Calculated properties

At the DFT-r2SCAN level, the 193Ir Mössbauer spectrum of Zr4IrPd [Cmmm] shows an Ir quadrupole splitting of -2.34 mm/s, a V_zz at the Ir nucleus of -15.2 ×10²¹ V/m² and an electric field gradient asymmetry η at the iridium nucleus of 0.05.
At the DFT-r2SCAN level, the 197Au Mössbauer spectrum of ScPtAu2 [I4/mmm, tetragonal] shows an Au quadrupole splitting of -0.55 mm/s, a V_zz at the Au nucleus of -5.19 ×10²¹ V/m² and an electric field gradient asymmetry η at the gold nucleus of 0.00.
At the DFT-r2SCAN level, the 193Ir Mössbauer spectrum of TiV5Ir2 [P-4m2] shows an Ir quadrupole splitting of -0.43 mm/s, a V_zz at the Ir nucleus of -2.77 ×10²¹ V/m² and an electric field gradient asymmetry η at the iridium nucleus of 0.26.
At the DFT-r2SCAN level, the 197Au Mössbauer spectrum of BaAuScSe2S [Cmcm] shows an Au quadrupole splitting of -0.45 mm/s, a V_zz at the Au nucleus of -4.14 ×10²¹ V/m² and an electric field gradient asymmetry η at the gold nucleus of 0.41.
At the DFT-r2SCAN level, the 193Ir Mössbauer spectrum of Mg2Ir2Al3 [C2/m, monoclinic] shows an Ir quadrupole splitting of -3.56 mm/s, a V_zz at the Ir nucleus of -22.6 ×10²¹ V/m² and an electric field gradient asymmetry η at the iridium nucleus of 0.36.
According to DFT-r2SCAN, the 197Au Mössbauer spectrum of Au2Zn3Al [Cmcm, orthorhombic] has an Au quadrupole splitting of 0.55 mm/s, a V_zz at the Au nucleus of 4.62 ×10²¹ V/m² and an electric field gradient asymmetry η at the gold nucleus of 0.86.
According to DFT-r2SCAN, the 197Au Mössbauer spectrum of Ba2AuSi3 [Fddd, orthorhombic] has an Au quadrupole splitting of 5.19 mm/s, a V_zz at the Au nucleus of 49.0 ×10²¹ V/m² and an electric field gradient asymmetry η at the gold nucleus of 0.03.
At the DFT-r2SCAN level, the 193Ir Mössbauer spectrum of TaFeIrPt [Pmmm, orthorhombic] shows an Ir quadrupole splitting of 0.69 mm/s, a V_zz at the Ir nucleus of 3.96 ×10²¹ V/m² and an electric field gradient asymmetry η at the iridium nucleus of 0.94.
According to DFT-r2SCAN, the 193Ir Mössbauer spectrum of YZrRuIr [P4mm, tetragonal] has an Ir quadrupole splitting of -1.45 mm/s, a V_zz at the Ir nucleus of -9.43 ×10²¹ V/m² and an electric field gradient asymmetry η at the iridium nucleus of 0.00.
At the DFT-r2SCAN level, the 193Ir Mössbauer spectrum of La2RhIrGe4 [Amm2, orthorhombic] shows an Ir quadrupole splitting of 0.67 mm/s, a V_zz at the Ir nucleus of 3.81 ×10²¹ V/m² and an electric field gradient asymmetry η at the iridium nucleus of 0.94.
According to DFT-r2SCAN, the 197Au Mössbauer spectrum of Ba8RhAu2In [P2/m, monoclinic] has an Au quadrupole splitting of -0.55 mm/s, a V_zz at the Au nucleus of -5.17 ×10²¹ V/m² and an electric field gradient asymmetry η at the gold nucleus of 0.05.
At the DFT-r2SCAN level, the 197Au Mössbauer spectrum of Ba2LaAu6 [P6/mmm, hexagonal] shows an Au quadrupole splitting of 3.16 mm/s, a V_zz at the Au nucleus of 29.3 ×10²¹ V/m² and an electric field gradient asymmetry η at the gold nucleus of 0.34.